Relaxed structures from a DFT study of the gas-phase ligand exchange Ni(CH2CHCH2)Cp + SiCl4 → NiCpCl + SiCl3CH2CHCH2

They can include metastable forms and fragments. Learned potentials proposed many of the starting structures.

The products' complex (8 C, 4 Cl, 10 H, 1 Ni and 1 Si atoms, singlet), relaxed in ωB97X-D3(BJ):
24
pbc="F F F"
Ni 0.757 0.169 0.449
C -1.795 -1.367 0.671
H -1.193 -2.107 1.217
H -2.825 -1.4 1.072
C -1.254 0.028 0.863
H -1.729 0.795 0.242
C -0.543 0.454 1.974
H -0.258 -0.249 2.76
H -0.493 1.518 2.216
C 2.668 0.902 -0.137
H 3.592 0.539 0.31
C 1.985 0.273 -1.264
H 2.328 -0.624 -1.776
C 0.819 0.996 -1.535
H 0.076 0.776 -2.3
C 0.708 1.993 -0.503
H -0.117 2.7 -0.399
C 1.916 2.005 0.277
H 2.137 2.67 1.111
Cl -3.244 -3.499 -1.154
Si -1.96 -1.921 -1.088
Cl 1.437 -1.762 1.177
Cl -2.77 -0.403 -2.196
Cl -0.239 -2.487 -1.986
